DFT results

formula	system	method	remark	Ga 2p3/2 BE (vs. E_vac of the adsorbate-free surface, one-point calibration to experiment) [eV]
hydroxylated m-ZrO2(-111) slab with 4.5 bridge-bonded OH per nm² of surface	Ga atom (bonded to 3 C, and to O of the surface) of intact adsorbed GaMe3, surface coverage 0.75 nm⁻²	PBEsol ΔSCF on r2SCAN+rVV10 geometries	its lab check passed, but had no case like this; its calibration, in a metal, may not carry over; a bond of the surface opens	1120.58
bare β-Ga2O3 (010) surface	surface Ga atom (bonded to 3 O, and to Cl of the adsorbate; 0.2 Å below the adsorbate-free surface's top heavy atom) beside intact adsorbed SiMe3Cl, surface coverage 0.73 nm⁻²	HSE06 ΔSCF on r2SCAN+rVV10 geometries	its lab check passed, but had no case like this; the surface is metastable, as it has a lower form; its calibration, in a metal, may not carry over; at best metastable, as a reacted form is lower	1123.45